DFT results

Calculations on an O atom (bonded to 2 In, 1 Ga and 1 Zn; 3.16 Å from the defect) at an O vacancy holding two H (charge 0; as two H on metals; the missing O was bonded to 1 Ga and 3 Zn; nearest metals Zn at 1.7 Å, Zn at 1.9 Å, Zn at 2.5 Å, Ga at 3.1 Å and In at 3.4 Å) in amorphous InGaZnO4 with HSE06 on r²SCAN geometries (remark: such values missed their lab check; a learned potential made the glass) yield a ¹⁷O quadrupolar coupling constant C_Q of 2.95 MHz.

Calculations on an O atom (bonded to 1 In, 1 Ga and 1 Zn; 3.87 Å from the defect) at an O vacancy holding one H (charge +1; as H on metal; the missing O was bonded to 2 In and 2 Zn; nearest metals Zn at 1.8 Å, Zn at 1.9 Å, In at 2.0 Å, In at 2.6 Å and In at 3.7 Å) in In-Ga-Zn oxide (amorphous, 4:2:3 metal atomic ratio) with HSE06 on r²SCAN geometries (remark: such values missed their lab check; a learned potential made the glass; the sign means little, as η is near 1) yield a ¹⁷O quadrupolar coupling constant C_Q of -4.40 MHz.

Calculations on an O atom (bonded to 4 In at 2.05 to 2.33 Å) in In-Ga-Zn oxide (amorphous, 2:2:1 metal atomic ratio) (defect-free, quenched sample 6) with r²SCAN with semicore states (remark: such values missed their lab check; a learned potential made the glass) yield a ¹⁷O quadrupolar coupling constant C_Q of 2.22 MHz.

With r²SCAN, we obtain for an O atom (bonded to 3 In; to 3 In and 1 Zn without the defect; 3.50 Å from the defect) at interstitial H (charge -1; as a hydroxyl; nearest metals In at 2.3 Å, Zn at 2.4 Å, In at 2.6 Å, In at 2.7 Å and In at 3.4 Å) in In-Ga-Zn oxide (amorphous, 4:1:1 metal atomic ratio) (remark: such values missed their lab check; a learned potential made the glass; it may ionize in a larger cell; metals trap two of the electrons, and in HSE06 such forms are almost never as stable as charge +1; includes a lasting rearrangement of the glass) a ¹⁷O quadrupolar coupling constant C_Q of 4.46 MHz and an electric field gradient asymmetry parameter of 0.50.

With HSE06 on r²SCAN geometries, we obtain for an O atom (bonded to 2 In and 1 Zn; to 3 In and 1 Zn without the defect; 3.38 Å from the defect) at an O vacancy (charge 0; the missing O was bonded to 4 In; nearest metals In at 2.0 Å, In at 2.1 Å, In at 2.3 Å, In at 2.4 Å and In at 3.5 Å) in amorphous In-Zn oxide (In:Zn = 5:1) (remark: such values missed their lab check; a learned potential made the glass; it may ionize in a larger cell) a ¹⁷O quadrupolar coupling constant C_Q of 4.19 MHz.

Calculations on an O atom (bonded to 4 In; 2.92 Å from the defect) at interstitial H (charge -1; as a hydroxyl; nearest metals Zn at 2.5 Å, Ga at 2.5 Å, Zn at 2.5 Å, In at 2.6 Å and In at 2.8 Å) in In-Ga-Zn oxide (amorphous, 3:1:1 metal atomic ratio) with HSE06 on r²SCAN geometries (remark: such values missed their lab check; a learned potential made the glass; it may ionize in a larger cell; metals trap two of the electrons, and in HSE06 such forms are almost never as stable as charge +1; includes a lasting rearrangement of the glass) yield a ¹⁷O quadrupolar coupling constant C_Q of 4.20 MHz.

With r²SCAN, we obtain for an O atom (bonded to 2 In, 1 Ga and 1 Zn; to 1 In, 1 Ga and 1 Zn without the defect; 3.44 Å from the defect) at an O vacancy holding one H (charge -1; as H on metal; the missing O was bonded to 2 In, 1 Ga and 1 Zn; nearest metals Ga at 1.8 Å, In at 1.9 Å, Zn at 2.6 Å, In at 3.0 Å and Ga at 3.6 Å) in In-Ga-Zn oxide (amorphous, 1:3:2 metal atomic ratio) (remark: such values missed their lab check; a learned potential made the glass; it may ionize in a larger cell; metals trap two of the electrons, and in HSE06 such forms are almost never as stable as charge +1) a ¹⁷O quadrupolar coupling constant C_Q of 2.94 MHz and an electric field gradient asymmetry parameter of 0.86.

With HSE06 on r²SCAN geometries, we obtain for an O atom (bonded to 2 In and 2 Zn; 3.18 Å from the defect) at interstitial H (charge +1; as a hydroxyl; nearest metals Zn at 2.2 Å, Zn at 2.4 Å, Zn at 2.5 Å, Ga at 2.5 Å and In at 2.7 Å) in amorphous In-Ga-Zn oxide (In:Ga:Zn = 1:1:2) (remark: such values missed their lab check; a learned potential made the glass) a ¹⁷O quadrupolar coupling constant C_Q of 1.79 MHz.

With LAK on r²SCAN geometries, we obtain for an O atom (bonded to 1 In and 2 Zn at 1.84 to 2.11 Å) in In-Ga-Zn oxide (amorphous, 2:1:3 metal atomic ratio) (defect-free, quenched sample 2) (remark: such values missed their lab check; a learned potential made the glass) a ¹⁷O quadrupolar coupling constant C_Q of 3.70 MHz.

Calculations on an O atom (bonded to 1 In and 2 Ga; 2.84 Å from the defect) at an O vacancy (charge 0; the missing O was bonded to 1 In, 1 Ga and 1 Zn; nearest metals Ga at 1.5 Å, In at 1.7 Å, Zn at 2.0 Å, Ga at 3.1 Å and Zn at 3.5 Å) in In-Ga-Zn oxide (amorphous, 2:1:1 metal atomic ratio) with LAK on r²SCAN geometries (remark: such values missed their lab check; a learned potential made the glass) yield a ¹⁷O quadrupolar coupling constant C_Q of 5.24 MHz.

With LAK on r²SCAN geometries, we obtain for an O atom (bonded to 2 In, 1 Ga and 1 Zn; to 2 In and 1 Ga without the defect; 2.87 Å from the defect) at an O vacancy holding two H (charge 0; as two H on metals; the missing O was bonded to 3 In and 1 Ga; nearest metals Ga at 1.9 Å, In at 2.3 Å, In at 2.3 Å, In at 2.4 Å and In at 3.5 Å) in amorphous In-Ga-Zn oxide (In:Ga:Zn = 5:1:3) (remark: such values missed their lab check; a learned potential made the glass) a ¹⁷O quadrupolar coupling constant C_Q of 3.11 MHz.

Calculations on an O atom (bonded to 1 Ga and 2 Zn; to 1 Ga and 3 Zn without the defect; 3.01 Å from the defect) at interstitial H (charge -1; as a hydroxyl; nearest metals Zn at 2.5 Å, Zn at 2.6 Å, In at 2.7 Å, Ga at 3.0 Å and Zn at 3.0 Å) in In-Ga-Zn oxide (amorphous, 1:3:6 metal atomic ratio) with HSE06 on r²SCAN geometries (remark: such values missed their lab check; a learned potential made the glass; it may ionize in a larger cell; metals trap two of the electrons, and in HSE06 such forms are almost never as stable as charge +1; includes a lasting rearrangement of the glass) yield a ¹⁷O quadrupolar coupling constant C_Q of 4.33 MHz.

Calculations on an O atom (bonded to 1 Ga and 3 Zn; 3.90 Å from the defect) at interstitial H (charge -1; as H on metal; nearest metals Zn at 1.6 Å, Zn at 1.8 Å, Ga at 2.8 Å, Ga at 2.9 Å and Ga at 3.1 Å) in amorphous Ga-Zn-O with Ga:Zn = 1:2 with HSE06 on r²SCAN geometries (remark: such values missed their lab check; a learned potential made the glass; usually not the lowest form at this charge) yield a ¹⁷O quadrupolar coupling constant C_Q of -2.73 MHz.

With HSE06 on r²SCAN geometries, we obtain for an O atom (bonded to 4 In; 3.71 Å from the defect) at an O vacancy holding one H (charge +1; as H on metal; the missing O was bonded to 3 In and 1 Zn; nearest metals Zn at 2.0 Å, In at 2.2 Å, In at 2.2 Å, In at 2.7 Å and Zn at 3.3 Å) in amorphous In-Zn oxide (In:Zn = 1:1) (remark: such values missed their lab check; a learned potential made the glass) a ¹⁷O quadrupolar coupling constant C_Q of 6.53 MHz.

Calculations on an O atom (bonded to 4 In and 1 Zn at 1.94 to 2.56 Å) in amorphous In-Zn oxide (In:Zn = 2:1) (defect-free, quenched sample 1) with r²SCAN (remark: such values missed their lab check; a learned potential made the glass) yield a ¹⁷O quadrupolar coupling constant C_Q of 1.96 MHz and an electric field gradient asymmetry parameter of 0.59.

Calculations on an O atom (bonded to 2 In and 2 Ga; 3.99 Å from the defect) at interstitial H (charge +1; as a hydroxyl; nearest metals Ga at 2.5 Å, In at 2.6 Å, In at 2.6 Å, In at 2.9 Å and In at 2.9 Å) in amorphous In-Ga-O with In:Ga = 1:2 with HSE06 on r²SCAN geometries (remark: such values missed their lab check; a learned potential made the glass; includes a lasting rearrangement of the glass) yield a ¹⁷O quadrupolar coupling constant C_Q of 2.91 MHz.